DFT results

We ran DFT (r2SCAN) on orthorhombic trinickel boride (Pnma) and found that its net magnetization is 0.00 μB per atom. When cubic HfFeSb (F-43m) is calculated with DFT-PBE, the net magnetization is 0.33 μB per atom. We ran DFT (r2SCAN) on CsRbGa2O4 (I-4) and found that its net magnetization is 0.00 μB per atom. We ran DFT (r2SCAN) on rhombohedral CaMgSn2O6 (R3) and found that its net magnetization is 0.00 μB per atom. We ran DFT (r2SCAN) on Ca2AgSi (Imma) and found that its net magnetization is 0.00 μB per atom. We ran DFT (r2SCAN) on tetragonal CaRh2P2 (I4/mmm) and found that its net magnetization is 0.00 μB per atom. When cubic AlAcO3 (Pm-3m) is calculated with DFT (r2SCAN), the net magnetization is 0.00 μB per atom. We ran r²SCAN+rVV10 on monoclinic BaPTe3 (P21/c) and found that its net magnetization is 0.00 μB per atom. When Sr3AlO4F (I4/mcm) is calculated with DFT (r2SCAN), the net magnetization is 0.00 μB per atom. When tetragonal CdZnO2 (I-42d) is calculated with r²SCAN+rVV10, the net magnetization is 0.00 μB per atom. We ran r²SCAN+rVV10 on hexagonal Sr2Mg2CuP3 (P63/mmc) and found that its net magnetization is 0.00 μB per atom. When rhombohedral NaInI2 (R-3m) is calculated with r²SCAN+rVV10, the net magnetization is 0.00 μB per atom.